DFT results

Calculations on the B interstitial (Bᵢ) in Ir₃Si₂ (P3̄m1) with r2SCAN yield an excess volume of the cell with one added B atom over the pristine cell of 3.8 Å^3 and a M_tot(host cell + one B atom) − M_tot(host cell) of 0.00 Bohr magnetons. Calculations on interstitial B in TiV3C (Pnma) with r2SCAN yield an excess volume of the cell with one added B atom over the pristine cell of 6.2 Å^3 and a M_tot(host cell + one B atom) − M_tot(host cell) of 0.00 Bohr magnetons. With r2SCAN, we obtain for the B interstitial (Bᵢ) in MgIn₂GeN₄ (I4̄2m) an excess volume of the cell with one added B atom over the pristine cell of 19.8 Å^3 and a M_tot(host cell + one B atom) − M_tot(host cell) of 0.00 Bohr magnetons. With r2SCAN, we obtain for the B interstitial (Bᵢ) in Ni₃Si₄ (R3̄m) (remark: with one Ni atom pushed out of its site) an excess volume of the cell with one added B atom over the pristine cell of 3.0 Å^3. With r2SCAN, we obtain for interstitial B in Pt2Te (P63/mmc) an excess volume of the cell with one added B atom over the pristine cell of 6.4 Å^3 and a M_tot(host cell + one B atom) − M_tot(host cell) of 0.00 Bohr magnetons. Calculations on the B interstitial (Bᵢ) in La₁₈Ni₁₂O₄₁ (Cm) with r2SCAN yield an excess volume of the cell with one added B atom over the pristine cell of 36.5 Å^3 and a M_tot(host cell + one B atom) − M_tot(host cell) of 0.96 Bohr magnetons. Calculations on the B interstitial (Bᵢ) in CaAu₃Ga₃ (P2₁/m) with r2SCAN yield an excess volume of the cell with one added B atom over the pristine cell of 10.1 Å^3 and a M_tot(host cell + one B atom) − M_tot(host cell) of 0.00 Bohr magnetons. Calculations on the B interstitial (Bᵢ) in Sr₄Bi₆O₁₉ (I23) with r2SCAN yield an excess volume of the cell with one added B atom over the pristine cell of 14.8 Å^3 and a M_tot(host cell + one B atom) − M_tot(host cell) of 0.00 Bohr magnetons. Calculations on the B interstitial (Bᵢ) in ordered Ge₀.₅Si₀.₅S₂ (I4̄) with r2SCAN yield an excess volume of the cell with one added B atom over the pristine cell of 47.6 Å^3 and a M_tot(host cell + one B atom) − M_tot(host cell) of 1 Bohr magnetons. With r2SCAN, we obtain for interstitial B in Ni7Si3 (C2/m) an excess volume of the cell with one added B atom over the pristine cell of 9.7 Å^3 and a M_tot(host cell + one B atom) − M_tot(host cell) of 0.00 Bohr magnetons. With r2SCAN, we obtain for the B interstitial (Bᵢ) in beta-CdP₂ an excess volume of the cell with one added B atom over the pristine cell of 15.3 Å^3 and a M_tot(host cell + one B atom) − M_tot(host cell) of 1 Bohr magnetons. With r2SCAN, we obtain for the B interstitial (Bᵢ) in orthorhombic BaSiO₃ an excess volume of the cell with one added B atom over the pristine cell of 25.1 Å^3 and a M_tot(host cell + one B atom) − M_tot(host cell) of 1 Bohr magnetons. Calculations on interstitial B in SiO2 (C2/m) with r2SCAN yield an excess volume of the cell with one added B atom over the pristine cell of -34.3 Å^3 and a M_tot(host cell + one B atom) − M_tot(host cell) of 1 Bohr magnetons. Calculations on the B interstitial (Bᵢ) in B31 NiSi with r2SCAN yield an excess volume of the cell with one added B atom over the pristine cell of 10.2 Å^3 and a M_tot(host cell + one B atom) − M_tot(host cell) of 0.00 Bohr magnetons. Calculations on the B interstitial (Bᵢ) in VP₄ (C2/c) with r2SCAN yield an excess volume of the cell with one added B atom over the pristine cell of -5.4 Å^3 and a M_tot(host cell + one B atom) − M_tot(host cell) of 1 Bohr magnetons. With r2SCAN, we obtain for the B interstitial (Bᵢ) in LaMgGeSi (I4₁/amd) an excess volume of the cell with one added B atom over the pristine cell of 21.8 Å^3 and a M_tot(host cell + one B atom) − M_tot(host cell) of 0.00 Bohr magnetons. With r2SCAN, we obtain for the B interstitial (Bᵢ) in Nb₁₀Ge₇ (P3̄1m) (remark: with one Ge atom pushed out of its site) an excess volume of the cell with one added B atom over the pristine cell of 2.7 Å^3. Calculations on interstitial B in GdGaO3 (Pnma) with r2SCAN yield an excess volume of the cell with one added B atom over the pristine cell of 22.1 Å^3 and a M_tot(host cell + one B atom) − M_tot(host cell) of 0.02 Bohr magnetons. With r2SCAN, we obtain for interstitial B in Ca2Ga3 (Fdd2) an excess volume of the cell with one added B atom over the pristine cell of 12.0 Å^3 and a M_tot(host cell + one B atom) − M_tot(host cell) of 0.00 Bohr magnetons. With r2SCAN, we obtain for the B interstitial (Bᵢ) in ScSi₃ (Cmcm) (remark: with one Si atom pushed out of its site) an excess volume of the cell with one added B atom over the pristine cell of 1.7 Å^3. Calculations on the B interstitial (Bᵢ) in MgSi₂₃ (Pm3̄n) with r2SCAN (remark: with one Si atom pushed out of its site) yield an excess volume of the cell with one added B atom over the pristine cell of -3.2 Å^3. With r2SCAN, we obtain for the B interstitial (Bᵢ) in Zn₃N₂ (Ia3̄) an excess volume of the cell with one added B atom over the pristine cell of 19.3 Å^3 and a M_tot(host cell + one B atom) − M_tot(host cell) of 0.00 Bohr magnetons. With r2SCAN, we obtain for the B interstitial (Bᵢ) in RbFe₂P₂ (I4/mmm) an excess volume of the cell with one added B atom over the pristine cell of 14.8 Å^3 and a M_tot(host cell + one B atom) − M_tot(host cell) of 0.00 Bohr magnetons. Calculations on the B interstitial (Bᵢ) in HgSn₃SbP (P2₁/m) with r2SCAN yield an excess volume of the cell with one added B atom over the pristine cell of 4.3 Å^3 and a M_tot(host cell + one B atom) − M_tot(host cell) of 0.00 Bohr magnetons.